First-principles data

c-Si, Au–Ga complex (Au<sub>Si</sub>–Ga<sub>Si</sub>), net spin moment: 1 μB for charge -1, 0 μB for charge -2 by HISS (remark: from an extrapolated curve; such barriers missed their lab check, and real ones can be far lower) -> height of the crossing point above the initial-state minimum in the configuration coordinate diagram, hole capture at q = -2 2.22 eV
B4 ZnO, substitutional Cr on the Zn site (Cr<sub>Zn</sub>), net spin moment: 2 μB for charge +2, 3 μB for charge +1 by r²SCAN (remark: such barriers missed their lab check, and real ones can be far lower) -> height of the crossing point above the initial-state minimum in the configuration coordinate diagram, hole capture at q = +1 0.00 eV
MgO in Fm-3m, C on O's site, net spin 1 μB at charge +3 and 2 μB at charge +2, in a metastable form at charge +3 by r²SCAN (remark: it has rearranged away from the named sites; one charge is never the lowest (negative U); one vibration describes it poorly; such barriers missed their lab check, and real ones can be far lower) -> height of the crossing point above the initial-state minimum in the configuration coordinate diagram, hole capture at q = +2 0.29 eV
alpha-quartz SiO<sub>2</sub> in P3<sub>2</sub>21, trigonal, vacancy–vacancy complex (V<sub>O</sub>–V<sub>O</sub>), net spin moment: 0 μB for charge +2, 1 μB for charge +1 by HISS (remark: one charge is never the lowest (negative U); an unsure charge correction; the carrier changes its orbital on the way; such barriers missed their lab check, and real ones can be far lower) -> height of the crossing point above the initial-state minimum in the configuration coordinate diagram, hole capture at q = +1 1.50 eV, Marcus activation energy for hole capture by the defect in charge state +1 0.89 eV